Calculations on the Mo solute atom at the (0001) surface of Ru [P6<sub>3</sub>/mmc] (Mo dopant in a topmost-layer Ru site at the B-step foot (close-packed step, triangular riser), line density 1 per 8.1 Å of step, non-reconstructed (01-19) vicinal face, A-B step alternation, 10.5 Å mean terrace width) with PBEsol yield a height above the unrelaxed step edge of -2.04 Å, an offset from the unrelaxed step edge towards the lower terrace of 0.82 Å and a shortest Mo-Ru distance of 2.54 Å.

Calculations on the Si solute atom at the (111) surface of Cu [Fm-3m] (substitutional Si on a first-layer Cu site at the base of the {100}-microfaceted (A) step of unreconstructed (557), terrace width 12.4 Å, Si spacing 7.6 Å along the step) with PBEsol yield a height above the unrelaxed step edge of -2.02 Å, an offset from the unrelaxed step edge towards the lower terrace of 1.54 Å and a shortest Si-Cu distance of 2.44 Å.